Computed values

According to PBEsol+D3(BJ), a V(Pb)× center in K-Pb compound KPb2 (Fd-3m) (in the potassium-rich limit, using a cell of 24 atoms) has a defect formation energy of 0.78 eV.